First-principles data

hybrid DFT (HSE06) predicts that the F interstitial neighboring the H interstitial in monoclinic ZrO₂ (charge -1, spin 1/2, about C1 symmetry, nucleus: Zr with 7 O at 2.11 to 2.30 Å and 1 H at 2.43 Å, with the most spin) (remark: hardly checked against measurements for such a metal; this charge is never the stable one; much of the isotropic part may be the PAW potential's error; the isotropic part is numerically unsure by about 3 MHz; the orbital term is left out, and may be large; the isotropic part lacks core polarization) has an a_iso(⁹¹Zr) of 64.3 MHz.
r2SCAN+rVV10//rev-vdW-DF2 gives the reaction Ru(EtCp)* + O* → Ru(cyclo[C(CH2CH2)CHCHCHCH])* + OH* on Ru(10-11) (remark: the same calculation in rev-vdW-DF2 missed its lab check) an activation energy relative to the separately adsorbed reactants of 1.53 eV.